According to GGA-PBEsol, a neutral Zr vacancy in ZrPtSi2 (Pmc21) (32-atom cell) has a mean outward shift of the defect site's first shell of neighbours of -0.071 Å and a largest shift of a host atom of 0.317 Å. According to GGA-PBE, a neutral vacant lithium site (Va_Li) (next to 6 Li and 4 N) in Nb2Li16N8O (R-3, no. 148) (27 atoms/cell) has a mean outward shift of the defect site's first shell of neighbours of -0.082 Å and a largest shift of a host atom of 0.222 Å. According to PBE+D3(BJ), a neutral Se vacancy (site 1 of 2) in Ga4TeSe2S (P3m1) (32-atom cell) has a mean outward shift of the defect site's first shell of neighbours of -0.215 Å and a largest shift of a host atom of 0.219 Å. At the GGA-PBEsol level, a neutral vacant titanium site (Va_Ti) (site 1 of 3) in Ti3TaSi4 (Pmmm, no. 47) (32 atoms/cell) shows a mean outward shift of the defect site's first shell of neighbours of -0.069 Å and a largest shift of a host atom of 0.108 Å. According to GGA-PBEsol, a neutral C vacancy in TiMoC (P3m1) (27-atom cell) has a mean outward shift of the defect site's first shell of neighbours of 0.050 Å and a largest shift of a host atom of 0.112 Å. According to GGA-PBEsol, a neutral vacant nickel site (Va_Ni) in NiPtSi2 (Pmc21, no. 26) (32 atoms/cell) has a mean outward shift of the defect site's first shell of neighbours of -0.065 Å and a largest shift of a host atom of 0.182 Å. At the GGA-PBEsol level, a neutral vacant scandium site (Va_Sc) (site 2 of 2) in InScYN3 (P3m1, no. 156) (36 atoms/cell) shows a mean outward shift of the defect site's first shell of neighbours of 0.179 Å and a largest shift of a host atom of 0.191 Å. At the GGA-PBEsol level, a neutral Si vacancy (site 3 of 3) in GeSi5 (I-4m2) (30-atom cell) shows a mean outward shift of the defect site's first shell of neighbours of -0.313 Å and a largest shift of a host atom of 0.429 Å. According to GGA-PBE, neutral antisite lithium on the ruthenium sublattice (Li_Ru) in Sn4RuLi (I4/mcm, no. 140) (24 atoms/cell) has a mean outward shift of the defect site's first shell of neighbours of 0.055 Å and a largest shift of a host atom of 0.082 Å. At the r²SCAN level, neutral antisite zinc on the magnesium sublattice (Zn_Mg) (site 3 of 3) in Zn3Mg3S5Se (P3m1, no. 156) (36 atoms/cell) shows a mean outward shift of the defect site's first shell of neighbours of -0.076 Å and a largest shift of a host atom of 0.082 Å. According to GGA-PBEsol, a neutral vacant hafnium site (Va_Hf) (site 2 of 2) in ordered HfGe0.5Si0.5O4 (I-4m2, no. 119) (48 atoms/cell) has a mean outward shift of the defect site's first shell of neighbours of 0.119 Å and a largest shift of a host atom of 0.309 Å. At the GGA-PBEsol level, neutral antisite lead on the titanium sublattice (Pb_Ti) in tetragonal TiPbO3 (P4mm, no. 99) (30 atoms/cell) shows a mean outward shift of the defect site's first shell of neighbours of 0.153 Å and a largest shift of a host atom of 0.237 Å. At the GGA-PBEsol level, a neutral Ga vacancy in GaAl2As3 (P3m1) (under +1% of biaxial strain in the (0001) plane ({111} on the underlying cubic axes), 54-atom cell) shows a mean outward shift of the defect site's first shell of neighbours of -0.167 Å and a largest shift of a host atom of 0.306 Å. According to GGA-PBE, a neutral vacant potassium site (Va_K) in ScKSTe (R3m, no. 160) (28 atoms/cell) has a mean outward shift of the defect site's first shell of neighbours of 0.006 Å and a largest shift of a host atom of 0.116 Å. According to PBE+D3(BJ), a neutral vacant chlorine site (Va_Cl) (next to 2 Ti) in ordered Hf0.5Ti0.5NCl (Pmm2, no. 25) (24 atoms/cell) has a mean outward shift of the defect site's first shell of neighbours of 0.146 Å and a largest shift of a host atom of 0.216 Å. At the GGA-PBEsol level, a neutral In vacancy (site 2 of 2) in InGaAlSb3 (P1) (24-atom cell) shows a mean outward shift of the defect site's first shell of neighbours of -0.442 Å and a largest shift of a host atom of 0.518 Å.